DFT results

Cs2Te3Th (No. 12) | r²SCAN+rVV10 shifted to the HSE06 gap | direct absorption edge (α = 1 μm⁻¹) 2.84 eV | computed absorption threshold measured from the band-gap energy 0.13 eV | direct absorption edge (α = 10 μm⁻¹) 2.99 eV | direct absorption coefficient at 589 nm 0.00 per μm | maximum theoretical PV efficiency for a 0.5-micrometer-thick absorber (direct absorption only) 6.3 %
AgBr4CdCs (No. 11) | r²SCAN+rVV10 shifted to the HSE06 gap | direct absorption edge (α = 1 μm⁻¹) 3.88 eV | computed absorption threshold measured from the band-gap energy 0.57 eV | direct absorption edge (α = 10 μm⁻¹) 4.59 eV | direct absorption coefficient at 589 nm 0.00 per μm | maximum theoretical PV efficiency for a 0.5-micrometer-thick absorber (direct absorption only) 0.2 %
B3Cd5FO9 (No. 8) | r²SCAN shifted to the HSE06 gap | direct absorption edge (α = 1 μm⁻¹) 4.46 eV | computed absorption threshold measured from the band-gap energy 1.07 eV | direct absorption edge (α = 10 μm⁻¹) 5.51 eV | direct absorption coefficient at 589 nm 0.00 per μm | maximum theoretical PV efficiency for a 0.5-micrometer-thick absorber (direct absorption only) 0.1 %
Rb2KZn2F7 (I4/mmm) | r²SCAN shifted to the HSE06 gap | direct absorption edge (α = 1 μm⁻¹) 8.14 eV | computed absorption threshold measured from the band-gap energy 1.54 eV | direct absorption edge (α = 10 μm⁻¹) 8.47 eV | direct absorption coefficient at 589 nm 0.00 per μm | maximum theoretical PV efficiency for a 0.5-micrometer-thick absorber (direct absorption only) 0.0 %
LiCaMgSiN3 (C2/m) | r²SCAN shifted to the HSE06 gap | direct absorption edge (α = 1 μm⁻¹) 4.63 eV | computed absorption threshold measured from the band-gap energy 0.44 eV | direct absorption edge (α = 10 μm⁻¹) 5.25 eV | direct absorption coefficient at 589 nm 0.00 per μm | maximum theoretical PV efficiency for a 0.5-micrometer-thick absorber (direct absorption only) 0.0 %
ganomalite (Ca5MnO33Pb9Si9) | r²SCAN+U shifted to the HSE06 gap | direct absorption edge (α = 1 μm⁻¹) 4.40 eV | computed absorption threshold measured from the band-gap energy 0.89 eV | direct absorption edge (α = 10 μm⁻¹) 5.09 eV | direct absorption coefficient at 589 nm 0.00 per μm | maximum theoretical PV efficiency for a 0.5-micrometer-thick absorber (direct absorption only) 0.0 %
Sr4Al6MoO16 (I-4m2) | r²SCAN shifted to the HSE06 gap | direct absorption edge (α = 1 μm⁻¹) 5.64 eV | computed absorption threshold measured from the band-gap energy 0.55 eV | direct absorption edge (α = 10 μm⁻¹) 6.31 eV | direct absorption coefficient at 589 nm 0.00 per μm | maximum theoretical PV efficiency for a 0.5-micrometer-thick absorber (direct absorption only) 0.0 %
CdF6HgZn (No. 163) | r²SCAN shifted to the HSE06 gap | direct absorption edge (α = 1 μm⁻¹) 4.87 eV | computed absorption threshold measured from the band-gap energy 0.81 eV | direct absorption edge (α = 10 μm⁻¹) 5.96 eV | direct absorption coefficient at 589 nm 0.00 per μm | maximum theoretical PV efficiency for a 0.5-micrometer-thick absorber (direct absorption only) 0.0 %
Cl8Ge2LaRb (No. 2) | r²SCAN+rVV10 shifted to the HSE06 gap | direct absorption edge (α = 1 μm⁻¹) 4.59 eV | computed absorption threshold measured from the band-gap energy 0.13 eV | direct absorption edge (α = 10 μm⁻¹) 4.69 eV | direct absorption coefficient at 589 nm 0.00 per μm | maximum theoretical PV efficiency for a 0.5-micrometer-thick absorber (direct absorption only) 0.0 %
AcO2SbSe (No. 63) | r²SCAN shifted to the HSE06 gap | direct absorption edge (α = 1 μm⁻¹) 3.33 eV | computed absorption threshold measured from the band-gap energy 0.23 eV | direct absorption edge (α = 10 μm⁻¹) 3.91 eV | direct absorption coefficient at 589 nm 0.00 per μm | maximum theoretical PV efficiency for a 0.5-micrometer-thick absorber (direct absorption only) 2.0 %
Au2CaF8 (No. 97) | r²SCAN shifted to the HSE06 gap | direct absorption edge (α = 1 μm⁻¹) 4.53 eV | computed absorption threshold measured from the band-gap energy 0.34 eV | direct absorption edge (α = 10 μm⁻¹) 6.64 eV | direct absorption coefficient at 589 nm 0.00 per μm | maximum theoretical PV efficiency for a 0.5-micrometer-thick absorber (direct absorption only) 0.0 %
MgO8Pu2 (No. 12) | r²SCAN shifted to the HSE06 gap | direct absorption edge (α = 1 μm⁻¹) 3.23 eV | computed absorption threshold measured from the band-gap energy 0.15 eV | direct absorption edge (α = 10 μm⁻¹) 3.41 eV | direct absorption coefficient at 589 nm 0.00 per μm | maximum theoretical PV efficiency for a 0.5-micrometer-thick absorber (direct absorption only) 2.6 %